With HSE06, we obtain for a vacancy of Si next to interstitial F in diamond cubic Si (Fd-3m) (charge -1, spin 1, about C3v symmetry, nucleus: Si with 4 Si at 2.36 to 2.37 Å, 3.91 Å from the atom with the most spin, mean of 6 alike) (remark: the isotropic part lacks core polarization) a ²⁹Si isotropic hyperfine coupling constant of -12.7 MHz and an axial spin-dipolar term b of the ²⁹Si A-tensor (A∥ = a_iso + 2b) of -1.63 MHz.

Calculations on the reaction MoO2Br2(g) + 5 SiH2I2(g) → MoSi2(s) + SiBr2(g) + 2 SiO(g) + 5 H2(g) + 5 I2(g) with CCSD(T) with measured sublimation enthalpies and rev-vdW-DF2's formation energy of the solid yield a reaction enthalpy ΔH at T = 298 K of 7.48 eV.

With LDA, we obtain for perovskite CaTiO3 with 1 Hf for Ti in 8 formula units (stress-free, space group P1, pseudocubic axes a ≤ b ≤ c) (remark: the same calculation in r2SCAN+rVV10 missed its lab check; functionals disagree on how polar it is; the cell is polar, so this may be a frozen ferroelectric's response) a soft-mode wavenumber along a of 66 cm-1, a soft phonon frequency for polarization along b of 62 cm-1, a frequency of the soft mode polarized along c of 83 cm-1, a Δε_soft/ε_ion along a of 0.15, a proportion of the ionic dielectric response along b arising from the soft phonon of 0.55 and a soft-mode share of the c-axis lattice permittivity of 0.24.

Calculations on the decomposition of surface-bound BF₃ to surface-bound BF₂ and fluorine adatom on Mo(111) with harmonic transition-state theory on RPBE//rev-vdW-DF2 yield a log10 k_f(200 °C) in s⁻¹ of 10.7, a log10 k_f(300 °C) in s⁻¹ of 11.2, a log10 k_f(400 °C) in s⁻¹ of 11.5, a log10 of the reverse rate coefficient in s⁻¹ per surface site at 300 °C, for unit coverages of the reacting species of 9.9 and a log10 of the reactive sticking coefficient at 300 °C of -0.8.